Computed values

According to r2SCAN+rVV10, Br_Sb in GaAlSb2 (space group P-4m2, No. 115) (atomically ordered alloy) has a Bader charge of the Br atom in charge state +2 of -0.82 e, a Bader charge of the Br atom in charge state +1 of -0.84 e and a Bader charge of the Br atom in charge state 0 of -0.89 e.